Task: estimate the r²SCAN result for ScMgNi<sub>4</sub> (space group F-43m).
Answer: interband contribution to ε<sub>2</sub> at 0.5 eV 92, interband contribution to ε<sub>2</sub> at 0.75 eV 81, interband contribution to ε<sub>2</sub> at 1 eV 41, interband contribution to ε<sub>2</sub> at 1.25 eV 38, interband contribution to ε<sub>2</sub> at 1.5 eV 35 and interband contribution to ε<sub>2</sub> at 2 eV 14

Q: What does r²SCAN give for Y4In5 (space group P63/mcm)?
A: The interband contribution to ε<sub>2</sub> at 3 eV is 10 and the interband contribution to ε<sub>2</sub> at 5 eV is 7.6.

Q: What does r²SCAN give for SrAgIn11 (space group C2/m)?
A: The interband contribution to ε<sub>2</sub> at 3 eV is 7.3 and the interband contribution to ε<sub>2</sub> at 5 eV is 1.6.

Q: What does r²SCAN give for Ca<sub>2</sub>TaIr<sub>4</sub>Ge<sub>3</sub> (space group P-4m2)?
A: The interband contribution to ε<sub>2</sub> at 0.5 eV is 32, the interband contribution to ε<sub>2</sub> at 0.75 eV is 28, the interband contribution to ε<sub>2</sub> at 1 eV is 19, the interband contribution to ε<sub>2</sub> at 1.25 eV is 19, the interband contribution to ε<sub>2</sub> at 1.5 eV is 20 and the interband contribution to ε<sub>2</sub> at 2 eV is 18.